{"compound": "CsH2SbO4", "space_group": "P2_1, #4", "system": "same cell size and shape as CsH2PO4", "method": "PBE", "total (electronic + ionic) dielectric constant": 7.7}
{"compound": "MgCdTe2", "space_group": "P3m1, #156", "method": "PBEsol", "remark": "doubtful", "total (electronic + ionic) dielectric constant": 9.4}
{"compound": "NaLiS2", "space_group": "P6_3/mmc, #194", "method": "LDA", "remark": "doubtful", "total (electronic + ionic) dielectric constant": 8.4}
{"compound": "zirconium oxide", "space_group": "Pca2_1, #29", "method": "PBEsol", "total (electronic + ionic) dielectric constant": 25.8, "lab value": "ZrO2 (phase not stated): static permittivity = 25 (approximate value)"}